Calculated properties

r2SCAN+rVV10//rev-vdW-DF2 gives a ZrAl3(101) slab [I4/mmm] (outer planes as cut: Al/Al/Zr/Al at depths of 0.0/0.5/1.0/1.5 Å, axes: 4.0 × 4.0 × 17.3 Å) (remark: not checked against measurements) an E_vac − E_F of 4.18 eV. In experiments on ZrAl3 (phase not stated), the work function is 3.31 eV (1400 K, approximate). r2SCAN+rVV10//rev-vdW-DF2 predicts that a NiSi2(311) slab [Fm-3m] (outer planes as cut: Si/Si/Ni/Si at depths of 0.0/0.8/1.2/1.6 Å) (remark: not checked against measurements) has an E_vac − E_F of 4.87 eV. In the lab, NiSi2 (Fm-3m) shows a work function of 5.03 eV.